Simulation summary

1T-VSe2 (+1% [0001] uniaxial strain) was studied in r2SCAN+D3(BJ), where its DOS within ~0.2 eV of E_F equals 0.515 states/eV per atom, its mean magnitude of the group velocity on the Fermi surface equals 1.774 10⁵ m/s, its spin polarization around the Fermi energy equals 83.99 %, its largest single-site spin moment (m_max) equals 1.302 Bohr magnetons, its E_strain equals 0.228 meV atom⁻¹ and its uniaxial stress (tension positive) equals 0.347 GPa. scandium zinc aluminum oxide (ScZnAlO4) (R3m, no. 160) was studied in r²SCAN (remark: doubtful: two programs disagree under PBEsol), where its mean phonon thermal conductivity κ_ph at a temperature of 300 K equals 18.35 W/(m·K) and its κ_L,c(300 K) equals 11.36 W/(m·K). Within HSE06, V6WGe (Pm-3) is found to have an E_f of -0.22 eV atom⁻¹. Within PET-OMAD-S (machine-learned potential), Sr3S2Se (P-3m1, no. 164) is found to have a bulk modulus K of 48 GPa. Ta2Co3Ni (R-3m) was studied in PBEsol, where its DOS within ~0.4 eV of E_F equals 1.343 states/eV per atom, its isotropic shear modulus μ (Hill approximation) equals 135.9 GPa, its Young's modulus (Voigt–Reuss–Hill average) equals 349.1 GPa, its frequency of the highest optical mode at Γ in the computed cell equals 391.8 cm^-1, its VRH Poisson's ratio equals 0.284 and its speed of sound (longitudinal, polycrystalline) equals 5.784 km s⁻¹. hafnium zirconium niobium nitride (Hf3ZrNb2N6) (P-6m2, no. 187) was studied in HSE06, where its computed VBM–CBM gap equals 0.00 eV. Within HSE12s, the Fe-Cd-Ag compound FeCd2Ag (P4/mmm, no. 123) ((001) plane strained biaxially by +2%) (remark: doubtful) is found to have a cell volume per atom of 19.0 Å^3/atom. potassium lithium aluminum silicide (KLiAl2Si2) (P4mm, no. 99) was studied in r2SCAN+rVV10, where its DOS within ~0.2 eV of E_F equals 0.119 states/eV per atom.